First-principles data

- clean Ru(0001), tetrakis(dimethylamido)hafnium adsorbed on a full inhibitor layer of trimethylamine (bound by NMe3 → C3H8N* + ½ H2; 3.2 per nm²), less one molecule per cell,, simulation cell cross-section 1.57 nm²: r²SCAN+rVV10 d(H_ads–Ru_surf), shortest 2.32 Å, precursor Hf height above the top non-hydrogen atom of the undisturbed layer 2.7 Å, net QTAIM (Bader) charge of the adsorbed species -0.04 e